Calculations on Al2Cu2TeS3 [C2] with r²SCAN (remark: signs depend on the cell's orientation) yield an electro-optic coefficient r22 of 0.88 pm/V, an electro-optic coefficient r63 of 0.84 pm/V, an electro-optic coefficient r52 of 0.59 pm/V, an electro-optic coefficient r43 of 0.57 pm/V, an electro-optic coefficient r61 of 0.52 pm/V and an electro-optic coefficient r41 of 0.50 pm/V.
Calculations on holes in CuHg2GaTe4 [I-42m] with HSE06 + spin-orbit coupling yield a Seebeck coefficient S at T = 600 K and doping concentration 1e+18 cm⁻³ of 414 μV/K, a Seebeck coefficient S at T = 600 K and doping concentration 1e+19 cm⁻³ of 312 μV/K, a Seebeck coefficient S at T = 600 K and doping concentration 1e+20 cm⁻³ of 156 μV/K and a Seebeck coefficient S at T = 600 K and doping concentration 1e+21 cm⁻³ of 50 μV/K.
With r²SCAN, we obtain for CuBa4 [I4/m] a maximum copper nuclear quadrupole resonance (NQR) frequency of 1.89 MHz.
With r²SCAN + spin-orbit coupling, we obtain for Mn2YSi2C [P4/mmm] a Mn orbital magnetic moment (spin quantization axis along [110]) of 0.015 Bohr magnetons and a Mn orbital moment for magnetization along the c axis of 0.007 Bohr magnetons.
Calculations on TbTlSe2 [R-3m] with HSE yield an undoped thermopower at 900 K with ∇T along a of -12 μV/K.
With r²SCAN, we obtain for Ca3Ge2 [P4/mbm] a magnetization M of 0.00 μ_B/atom.
With r²SCAN + spin-orbit coupling, we obtain for Y3MnGa12 [P4/mmm] a magneto-crystalline anisotropy energy density K_MCA of -0.0094 MJ/m³ and a MAE of -0.017 meV per magnetic atom.
Calculations on Al2VO5 [Cmcm] with GW (G0W0@r²SCAN) yield a calculated electronic band gap of 1.11 eV.
Calculations on Cu on Ga's site in amorphous InGaZnO4 (mean over sites) with HSE (remark: this method failed its lab check; a learned potential made the glass; often metastable) yield a transition level ε(-1/-2) measured from the VBM of 3.37 eV and a transition level ε(-1/-2) measured down from the CBM of -0.68 eV.
Calculations on Ba3O2Cl [C2/m] with r²SCAN+rVV10 yield a number of electrons in occupied 5p states per Ba atom of 5.8, an occupied Ba 5p band center relative to the valence band maximum of -13.40 eV, a number of electrons in occupied 2p states per O atom of 5.3, an occupied O 2p band center relative to the valence band maximum of -3.17 eV, a number of electrons in occupied 3p states per Cl atom of 5.7 and an occupied Cl 3p band center relative to the valence band maximum of -5.33 eV.
With r²SCAN+rVV10 with HSE06 band edges, we obtain for the Pb2ZrTiO6(100) [perovskite (110)]/BAs(110) heterojunction (remark: this method missed its lab check) an Ec(Pb2ZrTiO6) - Ec(BAs) of -1.20 eV.
Calculations on Au-197 Moessbauer spectrometry of Zn3Au2CuHfSc2 [Amm2] with r²SCAN yield a Mössbauer quadrupole splitting of gold of 2.71 mm/s, a Vzz(Au) of 24.6 ×10²¹ V/m² and an EFG asymmetry parameter η at the Au site of 0.49.
Calculations on Ir-193 Moessbauer spectrometry of Zn4Ir2La [P42/mnm] with r²SCAN yield a Mössbauer quadrupole splitting of iridium of -4.64 mm/s, a Vzz(Ir) of -27.0 ×10²¹ V/m² and an EFG asymmetry parameter η at the Ir site of 0.86.
With r²SCAN, we obtain for ordered La2Sn0.5Si0.5 [P21/m] a transport spin polarization of -17 %.
Calculations on CoScBN [P4/nmm] with r²SCAN + spin-orbit coupling yield a magneto-crystalline anisotropy energy density K_MCA of -0.0055 MJ/m³ and a MAE of -0.0014 meV per magnetic atom.
Calculations on MgCd7O8 [P3m1] with GW (G0W0@r²SCAN) yield a calculated electronic band gap of 1.55 eV.
Calculations on Sc4O4Se3 [Amm2] with r²SCAN shifted to the HSE06 gap yield an absorption coefficient at 589 nm from direct transitions of 55 per μm.
Calculations on δ-erbium(III) sulfide with PBE0 yield a formation energy per atom of -2.31 eV/atom.
Calculations on high-pressure orthorhombic iron tetraphosphide with HSE06 + spin-orbit coupling yield an intrinsic conductivity per unit relaxation time (σ/τ) at T = 900 K of 0.00011 ×10¹⁸ per Ω m s.
Calculations on Mg8Rh2Pt [C2/m] with r²SCAN yield a Vzz(Pt) of -9.62 ×10²¹ V/m² and an EFG asymmetry parameter η at the Pt site of 0.83.
Calculations on KAuO [I4/mmm] with r²SCAN yield a Vzz(Au) of -42.4 ×10²¹ V/m² and an EFG asymmetry parameter η at the Au site of 0.16.
Calculations on Au-197 Moessbauer spectrometry of Ga3AuMg3 [C2/m] with r²SCAN yield a Mössbauer quadrupole splitting of gold of -2.19 mm/s, a Vzz(Au) of -19.0 ×10²¹ V/m² and an EFG asymmetry parameter η at the Au site of 0.72.
Calculations on Y3Rh2Ir7 [R-3m] with r²SCAN yield a Vzz(Rh) of -2.20 ×10²¹ V/m².
Calculations on a gallium interstitial in Cr2GaRbO8 [C2/m] (Δμ from equilibrium with the host's decomposition products) with r²SCAN with HSE06 band edges yield a defect formation energy ΔHD,q (q = +3, EF = EV) of -1.79 eV and a defect formation energy ΔHD,q (q = +2, EF = EV) of -0.83 eV.
Calculations on FeZr6Se2 [P-62m] with r²SCAN yield a Curie temperature TC of 119 K.
Calculations on Sr vacancy in Sr2Zn2O2SeS [P3m1] (site 1b at 1/3 2/3 0.49) with DD-RSH-CAM (remark: further charges may be stable) yield a transition level ε(+4/-1) measured from the VBM of 1.48 eV, a transition level ε(+4/-1) measured down from the CBM of 2.52 eV, a transition level ε(-1/-2) measured from the VBM of 1.52 eV and a transition level ε(-1/-2) measured down from the CBM of 2.47 eV.
Calculations on IrVP [Pnma] with r²SCAN yield a Vzz(Ir) of -5.69 ×10²¹ V/m² and an EFG asymmetry parameter η at the Ir site of 0.41.
Calculations on CuPt2Pd8 [C2/m] with r²SCAN + spin-orbit coupling yield a magneto-crystalline anisotropy energy density K_MCA of 1.34 MJ/m³ and a MAE of 0.14 meV per magnetic atom.
With r²SCAN + spin-orbit coupling, we obtain for GdBi2O4Cl [P4/mmm] a magneto-crystalline anisotropy energy density K_MCA of 0.068 MJ/m³ and a MAE of 0.058 meV per magnetic atom.
Calculations on Pd7Ni [Fm-3m] with r²SCAN yield a first-neighbor distance r(Ni–Pd) of 2.74 Å and a nearest-neighbour Pd–Pd distance of 2.74 Å.
With r²SCAN with HSE06 band edges, we obtain for Au2Bi on top of InGaAs2(001) (remark: this method failed its lab check) an n-type Schottky barrier height of 0.08 eV and a p-type Schottky barrier height of 0.44 eV.
Calculations on AuV3N [Pm-3m] with r²SCAN yield a Curie–Weiss temperature of -265 K.